Q: What does SevenNet-l3i5 (machine-learned potential) give for trigonal LuYLa2O6 in P3m1 (under biaxial strain of -1% in the (0001) plane)?
A: The energy relative to the unstrained cell is 2.171 meV/atom and the mean in-plane stress, positive in tension is -2.363 GPa.

Task: estimate the LDA result for orthorhombic GaIn6PAs6 in Imm2 (+1.2% shear, axes [010] and [001]).
Answer: energy relative to the unstrained cell 0.470 meV/atom and shear stress 0.475 GPa

Q: What does MACE-MPA-0+D3(BJ) (machine-learned potential) give for rhombohedral Zn2CdMgO4 in R3m (under biaxial strain of +2.25% in the (11-20) plane, other dimensions fixed)?
A: The energy relative to the unstrained cell is 10.73 meV/atom and the mean in-plane stress, positive in tension is 5.571 GPa.

Q: What does r2SCAN give for orthorhombic HgCd2STe2 in Imm2 (under uniaxial strain of +1.6% in the [001] direction)?
A: The energy relative to the unstrained cell is 0.536 meV/atom and the uniaxial stress, positive in tension is 0.377 GPa.

Q: What does PET-OMat-S (machine-learned potential) give for trigonal ordered Mg0.25Zn0.75O in P3m1 (under biaxial strain of -0.8% in the (0001) plane)?
A: The energy relative to the unstrained cell is 0.980 meV/atom and the mean in-plane stress, positive in tension is -1.597 GPa.

Q: What does PET-OMat-S (machine-learned potential) give for W2MoSi6 in C2/m (+1.5% uniaxial strain along [100], other dimensions held)?
A: The energy relative to the unstrained cell is 4.242 meV/atom and the uniaxial stress, positive in tension is 6.514 GPa.

Q: What does PET-OMat-S (machine-learned potential) give for orthorhombic CoCs2Se2 in Ibam (under biaxial strain of -1.6% in the (100) plane) (remark: not the ground state)?
A: The energy relative to the unstrained cell is 1.940 meV/atom and the mean in-plane stress, positive in tension is -0.547 GPa.

Task: estimate the SevenNet-0+D3(BJ) (machine-learned potential) result for monoclinic InYN2 in P2_1/m (under biaxial strain of +3% in the (010) plane, other dimensions fixed).
Answer: energy relative to the unstrained cell 25.00 meV/atom and mean in-plane stress, positive in tension 9.217 GPa